First-principles data

MoP (molybdenum phosphide) [P-6m2, hexagonal], point defect Sn<sub>P</sub>
functional: optB86b-vdW on r2SCAN geometries
remark: not checked against measurements
Sn impurity formation energy, referenced to bulk Sn and bulk P: 3.08 eV

a-GeSe<sub>2</sub>, one Ne atom, at one cell's lowest site, centred 3.64 Å from the nearest atom of the undisturbed glass, closest contact Ne to Se 3.65 Å
functional: r2SCAN on r2SCAN+rVV10 geometries
remark: not checked against measurements; a learned potential made the glass
solution energy E<sub>sol</sub> (gas-phase reference, negative = bound): -0.05 eV